PBEsol+SOC run on Sn2GeSi9 (space group P3m1), +2.4% [0001] uniaxial strain finished: average DOS within approximately ±0.4 eV of the Fermi level = 0.149 states/eV per atom
DFT (PBEsol) run on V2TaWGe8 (space group P-1) finished: average DOS within approximately ±0.4 eV of the Fermi level = 0.360 states/eV per atom, GH = 129.6 GPa, Young's modulus (Voigt–Reuss–Hill average) = 307.0 GPa, highest zone-center phonon frequency of the computed cell = 266.6 cm^-1, alloy formation enthalpy from the C2/m parent compounds VTaGe4 and VWGe4 = -2.026 meV/atom, ν (Hill average) = 0.184
AM05 run on MgY2Al (space group Immm) finished: average DOS within approximately ±0.4 eV of the Fermi level = 0.639 states/eV per atom
WC run on Rh2Ni2MgIn3 (space group Fmmm) finished: average DOS within approximately ±0.4 eV of the Fermi level = 0.540 states/eV per atom
DFT (PBEsol) run on Sc6HfZrCu4 (space group I4/mmm) finished: average DOS within approximately ±0.4 eV of the Fermi level = 0.991 states/eV per atom, GH = 45.34 GPa, Young's modulus (Voigt–Reuss–Hill average) = 116.3 GPa, highest zone-center phonon frequency of the computed cell = 245.4 cm^-1, alloy formation enthalpy from the P4/mmm parent compounds Sc3HfCu2 and Sc3ZrCu2 = 0.074 meV/atom, ν (Hill average) = 0.283
r2SCAN-L run on FeCu3Si6N6 (space group P-31m) finished: average DOS within approximately ±0.4 eV of the Fermi level = 0.660 states/eV per atom
BLYP run on TiNbMoAl (space group P4mm) finished: average DOS within approximately ±0.4 eV of the Fermi level = 0.629 states/eV per atom
DFT (PBEsol) run on Y6In2GaP3 (space group C2/m), biaxial ε∥ = -0.5%, (010) plane finished: average DOS within approximately ±0.4 eV of the Fermi level = 0.493 states/eV per atom, E_strain = 0.463 meV/atom, average in-plane normal stress (+ tensile, − compressive) = -0.651 GPa
DFT (PBEsol) run on HfTiNiW3 (space group R3m) finished: average DOS within approximately ±0.4 eV of the Fermi level = 1.055 states/eV per atom, GH = 77.91 GPa, Young's modulus (Voigt–Reuss–Hill average) = 208.9 GPa, highest zone-center phonon frequency of the computed cell = 308.1 cm^-1, alloy formation enthalpy from the F-43m parent compounds HfTiNi4 and HfTiW4 = 115.7 meV/atom, ν (Hill average) = 0.341
DFT-LDA run on LaY3Sc4Sb4 (space group I4mm) finished: average DOS within approximately ±0.4 eV of the Fermi level = 0.975 states/eV per atom
HSE03+SOC run on WTiMo2Te8 (space group Pmm2) (remark: doubtful: the cell's symmetry or starting geometry may have kept it from a lower structure) finished: average DOS within approximately ±0.4 eV of the Fermi level = 0.351 states/eV per atom
r2SCAN+D3(BJ) run on Ta4Se3S5 (space group P3m1), on the lattice of Pd4Se3S5 finished: average DOS within approximately ±0.4 eV of the Fermi level = 0.602 states/eV per atom
optB86b-vdW run on W2Ru3PtNi2 (space group Fmmm) finished: average DOS within approximately ±0.4 eV of the Fermi level = 0.803 states/eV per atom
optB88-vdW run on W2Nb2Ge3Si5 (space group P4mm) finished: average DOS within approximately ±0.4 eV of the Fermi level = 0.285 states/eV per atom
DFT (PBEsol) run on ordered Pd5Zn0.5Hg0.5 (space group C2/m) finished: average DOS within approximately ±0.4 eV of the Fermi level = 1.166 states/eV per atom
DFT (PBEsol) run on Y8Si5C (space group I-4) finished: average DOS within approximately ±0.4 eV of the Fermi level = 0.422 states/eV per atom
r2SCAN+D3(BJ) run on CdNSe3 (space group R-3) finished: average DOS within approximately ±0.4 eV of the Fermi level = 0.195 states/eV per atom
DFT-LDA run on HfMo3S5Te3 (space group P3m1) finished: average DOS within approximately ±0.4 eV of the Fermi level = 0.294 states/eV per atom, maximum atom-resolved spin moment = 0.001 μ_B
mBEEF run on ordered Zr0.75Ti0.25Se0.5Te1.5 (space group P2/m), +2% biaxial (001) strain at constant perpendicular cell length finished: average DOS within approximately ±0.4 eV of the Fermi level = 0.288 states/eV per atom
r2SCAN-L run on TaRh2Al3 (space group P4/mmm) finished: average DOS within approximately ±0.4 eV of the Fermi level = 0.357 states/eV per atom
HSE06 hybrid DFT run on V2Ru3In (space group P4/mmm) finished: average DOS within approximately ±0.4 eV of the Fermi level = 0.580 states/eV per atom
WC run on V2Cu3Pd3 (space group C222) (remark: not the ground state) finished: average DOS within approximately ±0.4 eV of the Fermi level = 0.939 states/eV per atom, spin polarisation in the vicinity of the Fermi level = 39.89 %, maximum atom-resolved spin moment = 0.887 μ_B
HSE06 hybrid DFT run on BaPt4Au (space group P-6m2) finished: average DOS within approximately ±0.4 eV of the Fermi level = 0.504 states/eV per atom, GH = 62.64 GPa, Young's modulus (Voigt–Reuss–Hill average) = 164.6 GPa, highest zone-center phonon frequency of the computed cell = 196.6 cm^-1, alloy formation enthalpy from the P6/mmm parent compounds BaPt5 and BaAu5 = -6.935 meV/atom, ν (Hill average) = 0.314
r2SCAN meta-GGA run on WC (space group P21/m) finished: average DOS within approximately ±0.4 eV of the Fermi level = 0.404 states/eV per atom